harmonic transition-state theory on optB88-vdW//rev-vdW-DF2 predicts that surface decomposition of CH3C(CH2)CH3* to CH3C(CH2)CH2* + H* on the Al termination of θ-CuAl2(001) (remark: the same calculation in rev-vdW-DF2 missed its lab check on barriers) has a log10 of the forward rate constant in s⁻¹ (200 °C) of 2.6, a log10 of the forward rate constant in s⁻¹ (300 °C) of 4.6, a log10 of the forward rate constant in s⁻¹ (400 °C) of 6.0, a log10 of the backward rate constant in s⁻¹ (300 °C, per site at unit coverages) of 4.5 and a log10 of the reaction probability per collision from the gas (300 °C) of -4.1.

ωB97M-V//ωB97X-D3(BJ) gives the gas-phase DI channel e⁻ + IrOBr → 2e⁻ + IrBr⁺ + O (remark: not checked against measurements; unsure, as CCSD(T) disagrees) a thermochemical threshold energy at 0 K of 13.71 eV.

optB88-vdW//r²SCAN+rVV10 predicts that the reaction Mo(cht)(CO)3 → C10H7MoO3* + H* (by C-H scission, on the surface's metal atoms; Mo(cht)(CO)3 = tricarbonyl(cycloheptatriene)molybdenum) at a full inhibitor layer of butylphosphonic acid (bound by BuPO3H2 → PC4H10O3* + ½ H2; 5.6 per nm²), less one molecule per cell, on TiN (100), bare (supercell area of 1.78 nm²) (remark: not checked against measurements; from a constrained structure, not a true saddle) has a transition-state energy (relative to the separated reactants) of 3.75 eV and a shift of the transition-state energy by the inhibitor (inhibited less uninhibited surface, each at its best site) of 4.20 eV.

r²SCAN+rVV10 predicts that the short-circuited W(110)/Pca2_1-Hf0.5Zr0.5O2(001)/W(110) heterostructure (8-cation-layer monodomain film, cation-ordered, biaxially strained by -1%, sharp interfaces, bcc W electrodes strained to the film lattice, P referenced to cubic fluorite) (remark: not checked against measurements) has an out-of-plane polarization in the film's middle as a share of the bulk's of 105 %.

PBEsol ΔSCF on r²SCAN+rVV10 geometries gives an F atom (bonded to Hf, and to Cu of the surface; one of 2 alike) of intact adsorbed HfF4 on uncovered (111) face of copper (adsorbate coverage of 1.14 per nm²) (remark: not checked against measurements) a core-level F 1s binding-energy shift (relative to F bonded to Hf in gaseous HfF4, after adding the adsorbate-free surface's work function) of -3.55 eV.

r²SCAN+rVV10 gives the reaction SiH2(g) + CH3* → CH2(SiH3)* (insertion in a surface bond) at a surface Si atom at a step's edge on 4H-polytype SiC, (000-1) surface with bilayer steps, remaining dangling bonds terminated by H (Si-H at a neighbouring site, 2.62 nm² periodic surface cell) a Bader charge of the reacting C atom at the transition state of -0.96 e, a Bader charge of the reacting H atom at the transition state of -0.40 e and a Bader charge of the reacting Si atom at the transition state of 1.92 e.

r²SCAN+rVV10 gives Al-doped polar orthorhombic HfO2 (Pca2₁) with Al on 6.25% of cation sites and charge-compensating vacancies on 1.56% of O sites ((001) film, equibiaxial strain -1%, one SQS realization (Hf30Al2O63), lowest unconstrained path found for polarization switching in 32 f.u.) a volume per cation site (at the transition state) of 32.41 Å³ and a computed band gap (at the transition state) of 4.3 eV.

r²SCAN-D4/SMD//B3LYP-D4 predicts that the aqueous cleavage of the Zn-O bond of Zn(OH)(H2O)2-OIn(OH)2(H2O) (a cluster model of an oxide of In, Ga, Zn or Sn, such as IGZO or ITO) by oxalic acid (1 M etchant, 3 more waters treated explicitly, bond from the metal to the incoming group forms first) (remark: this method missed its lab check; includes the metal's uptake of water; the metal may hold too few waters; forms with a further bridge, which can be much lower, were left out) has a Gibbs energy of the reactant complex relative to the separated reactants (25 °C) of -62.6 kJ/mol, a Gibbs energy of the first transition state relative to the separated reactants (Zn-O forms, 25 °C) of -58.1 kJ/mol, a Gibbs energy of the first intermediate relative to the separated reactants (with the bond whole and a new group other than water on the metal, 25 °C) of -79.2 kJ/mol, a Gibbs energy of the second intermediate relative to the separated reactants (with the bond whole and a new group other than water on the metal, 25 °C) of -104.6 kJ/mol and a Gibbs energy of the product complex relative to the separated reactants (25 °C) of -74.2 kJ/mol.

r²SCAN+rVV10 gives BF3 on hydroxylated α-Al2O3(0001) with 15.3 bridging OH per nm² (adsorbed without dissociation, 0.73/nm²) a net Bader charge on the adsorbate of -0.08 e and a vacuum level shift on adsorption of 0.87 eV.

HISS gives an Au_Si center in beta-silicon nitride (space group P63/m, no. 176) (spin magnetic moments of 0 and 1 μB in charge states -1 and -2, respectively, metastable in charge state -1) (remark: a lower electronic state was found; such values missed their lab check) an emission width at 0 K (electron capture at charge -1) of 0.46 eV and an emission width at 0 K (hole capture at charge -2) of 0.45 eV.

r²SCAN+rVV10 predicts that the reaction Si-O + H2S → Si-SH + H-O of one molecule with one Si-O bond in organosilicate glass (SiCOH) with two methyl groups to three Si (modelled as Si27C18O45H54) (at one 1.64 Å bond picked for a low product, with the attacked Si bonded to 3 O and 1 C, and the leaving O to 2 Si at an angle of 134° to the bond) (remark: not checked against measurements; the glass is a bond-switching model; includes a lasting rearrangement of the glass) has an energy of the molecule beside the bond before it reacts (relative to the free gas and the empty glass) of -0.15 eV.

rev-vdW-DF2 predicts that NH3 adsorbed on the clean Ru(10-10) surface (adsorbed without dissociation, 1.09/nm²) (remark: the same calculation in r2SCAN+rVV10 missed its lab check) has an adsorption energy (negative if bound) of -1.28 eV.

LDA gives 3R-stacked bilayer WSe2 (AbA BcB) (under +4% biaxial strain, stacking listed bottom to top, anions in uppercase) (remark: not checked against measurements) a computed band gap of 0.7 eV.

r²SCAN + Landauer transport predicts that interstitial B at the Σ5 (210)[001] symmetric tilt grain boundary in CsCl-type RuAl (2.51 solute atoms per nm²) (remark: this method missed its lab check on pure metals' clean boundaries; the solute changed the boundary's structure; may not be converged) has a specific resistance added to the clean boundary's of -0.18 fΩ m², a specific resistance of 1.63 fΩ m², a mean electron reflection probability of 68.5 % and a Landauer conductance per area of 0.4213 ×10¹⁵ S/m².

RPBE predicts that cluster of 4 Cu atoms on Co(0001) (most stable three-dimensional or standing geometry) has a shortest Cu-Cu distance within the cluster of 2.45 Å, a shortest distance to a surface Co atom of 2.49 Å, a net Bader charge on the cluster of 0.01 e, a net Hirshfeld spin moment on the cluster of 0.0 μB and an adhesion energy against the free cluster frozen in this shape (positive if bound) of 5.79 eV.

HSE06 on r²SCAN geometries predicts that substitutional O on the As site at the As-core 90° Shockley partial in gallium arsenide (space group F-43m, no. 216) (Burgers vector 1/6⟨112⟩, line along ⟨110⟩, glide plane (111), core structure: glide set, with the double-period reconstruction, one defect per 16.0 Å of line) (remark: the same calculation in r2SCAN missed its lab check in Si; includes the potential of a charged line, which depends on the cell) has a binding energy to the dislocation (positive if they attract, Fermi level at mid-gap, charge -1 at the core and +1 in the bulk) of 2.02 eV and a binding energy to the dislocation (positive if they attract, charge -1) of 2.58 eV.

ωB97M-V/C-PCM//B3LYP-D4 predicts that the aqueous reaction CH3C(O)OOH + GeHF(GeH3)2 → CH3COOH + GeF(OH)(GeH3)2 (undissociated molecules at 1 mol/L in pure water, no explicit solvent) (remark: checked against only a few measurements) has a Gibbs energy of reaction at 25 °C of -370.1 kJ/mol.

HSE06 (relaxed in HSE06) predicts that self-trapped holes (a peroxide at charge +2) in amorphous In-Ga-Zn oxide (In:Ga:Zn = 1:3:6) (mean over sites at the top of the valence band) (remark: a learned potential made the glass; not checked against measurements, and a related check on crystals missed) has an effective correlation energy U of -0.49 eV.

HSE06 gives O vacancy decorated with 2 H atoms near the amorphous Al2O3/amorphous SiO2 interface (0.6 Å from interface 1 on the amorphous Al2O3 side) (remark: one site in one model; a lower structure may be missing; the passivant doesn't stay bonded at the defect; includes a wider rearrangement of the stack; an unsure charge correction; its depth differs with its charge; not checked against measurements) a binding energy (positive if bound) relative to 2 separate atoms of interstitial H 3.6 Å into the amorphous SiO2 (Fermi level at the VBM of amorphous Al2O3) of -0.39 eV.

PBEsol gives hexagonal wurtzite GaN with compensating cation and N vacancies at sublattice site fractions of 2.08% and 2.08% respectively (no external stress, supercell composition Ga47N47, one polar domain) (remark: not checked against measurements; the gap is narrow, which makes responses unsure) a piezoelectric constant e33 of 0.71 C/m², a piezoelectric constant e31 of -0.48 C/m², a piezoelectric constant e15 of -0.30 C/m² and a piezoelectric constant e31,f of a clamped film of -0.66 C/m².

r²SCAN-D4//PBE0-D3(BJ) predicts that the gas-phase reaction TiCp2Me2 + SiH4 → TiCp2HMe + SiH3Me (remark: not checked against measurements) has a reaction enthalpy at 298 K of -28.0 kJ/mol.

ωB97M-V/C-PCM//B3LYP-D4 gives the Si(NH2)3-NHSiF3 + H3O⁺ acid hydrolysis reaction in water (Si–N cleavage, silicon nitride cluster model) (associative attack at 1 molar etchant, with 3 more water molecules included explicitly) (remark: this method missed its lab check) a Gibbs energy of the reactant complex relative to the separated reactants (25 °C) of -21.1 kJ/mol, a Gibbs energy of the first intermediate relative to the separated reactants (adduct, 25 °C) of -19.5 kJ/mol, a Gibbs energy of the second transition state relative to the separated reactants (3 H transfers, 25 °C) of -4.0 kJ/mol, a Gibbs energy of the second intermediate relative to the separated reactants (adduct, 25 °C) of -70.6 kJ/mol, a Gibbs energy of the third transition state relative to the separated reactants (Si-O forms, 25 °C) of -17.7 kJ/mol and a Gibbs energy of the third intermediate relative to the separated reactants (adduct, 25 °C) of -31.0 kJ/mol.

PBEsol ΔSCF on HSE06 geometries gives a Si atom (bonded to 3 N at 1.73 to 1.76 Å and 1 Si at 2.38 Å; 1.5 Å from the defect's centre; 2.7 Å into the amorphous Si4O5N2 from the interface) at an O vacancy (charge 0; 1.3 Å into the amorphous Si4O5N2 from the interface) in a stack of Si4O5N2/Si(001) stack (remark: atoms' shifts narrowly missed their lab check; one small model of the interface; the frozen core made Si's shifts 12% too large in test molecules; includes this model's interface dipole) a core-level Si 2p binding-energy shift (relative to the mean line inside the Si without the defect) of 1.72 eV, an initial-state part of the Si 2p shift (relative to the mean line inside the Si without the defect) of 0.62 eV and a final-state (screening) part of the Si 2p shift (relative to the mean line inside the Si without the defect) of 1.10 eV.

PBEsol + Boltzmann transport gives fcc Rh(111) with a thin melt-quenched SiC overlayer (layer coverage 44 nm⁻², mean over 2 configurations, surface supercell area 100 Å²) (remark: the same calculation in r2SCAN missed its lab check; a learned potential made the layer) a diffuseness 1 - p of electron scattering (share of drift momentum lost, 0 if specular) of 0.865 and an added resistivity times thickness per surface of a thick film of 4.52 μΩ cm nm.

r²SCAN + Boltzmann transport with a constant mean free path gives YIr3B2 (space group P6/mmm) (r2SCAN structure) (remark: not checked against measurements) a transverse orbital magnetoresistance Δρ/ρ (averaged over three axes, with field times mean free path at 100 T nm) of 1.7 %, a transverse orbital magnetoresistance Δρ/ρ (averaged over three axes, with field times mean free path at 1000 T nm) of 45 %, a longitudinal orbital magnetoresistance Δρ/ρ (averaged over three axes, with field times mean free path at 100 T nm) of 0.76 % and a longitudinal orbital magnetoresistance Δρ/ρ (averaged over three axes, with field times mean free path at 1000 T nm) of 12 %.

HSE06-D3(BJ)//r²SCAN+rVV10 predicts that the reaction Ca* + F* + CH4(g) → Ca(CH3)* + HF(g) at a top Ca atom (originally bonded to 7 F) on CaF2(111) (1.52 nm² cell) (remark: not checked against measurements) has a reaction energy of the ligand's uptake of 3.06 eV.

HSE06 gives H interstitial in amorphous In-Ga-Zn-O (In:Ga:Zn = 5:1:3) (sample average, E_F set to the CBM, μ = ½E(H2)) (remark: a learned potential made the glass; not checked against measurements) a formation energy at the most stable site (charge +1) of -1.49 eV and a formation energy at the most stable site (charge -1, counting only the hydride at -1) of 0.87 eV.

r2SCAN gives a Ga atom (bonded to 4 O; 2.85 Å from the defect) at an O vacancy (charge +2; the missing O was bonded to 1 In and 2 Ga; nearest metals Ga at 1.8 Å, In at 2.3 Å, Ga at 2.7 Å, Ga at 2.8 Å and In at 3.2 Å) in amorphous In-Ga-O with In:Ga = 1:1 (remark: such values missed their lab check; a learned potential made the glass; includes a lasting rearrangement of the glass) a quadrupole coupling C_Q of ⁷¹Ga of -16.0 MHz and a field-gradient asymmetry η of 0.65.

DD-r²SCAN predicts that a Mg_Si center in alpha-quartz silica (space group P3221, no. 154) (total magnetic moment 1 μB for q = -1 and 0 μB for q = -2) (remark: such values missed their lab check) has a relaxation energy (charge -1, from the geometry of charge -2) of 1.53 eV, a Huang Rhys factor (charge -1, from the geometry of charge -2) of 33, an effective phonon energy (charge -1, along the -1/-2 configuration coordinate) of 39 meV, a relaxation energy (charge -2, from the geometry of charge -1) of 1.70 eV, a Huang Rhys factor (charge -2, from the geometry of charge -1) of 31 and an effective phonon energy (charge -2, along the -1/-2 configuration coordinate) of 48 meV.

r2SCAN predicts that 3.12 cat.% Gd + 3.12 cat.% Sc co-doped tetragonal HfO2 (P42/nmc) with compensating O vacancies on 1.56% of O sites (relaxed lattice parameters and positions (zero stress), one Hf30GdScO63 SQS, no configurational averaging) (remark: not checked against measurements; the tetragonal cell is distorted, and is tetragonal only on average) has a mean optical permittivity of 4.64.

r²SCAN-D4//ωB97X-D3(BJ) gives the reaction FeI(CO)(g) → Fe(CO)(g) + I(g) (remark: not checked against measurements; a ground state's spin is unsure) a bond dissociation energy at 0 K of 3.65 eV.

B2GP-PLYP-D3(BJ)//ωB97X-D3(BJ) predicts that gaseous WOI⁻ (triplet, anion of: iodooxotungsten) (remark: the singlet is spin-contaminated, so the true gap is probably about twice this; a ground state's spin is unsure) has an electronic energy of the singlet relative to the triplet of 0.27 eV.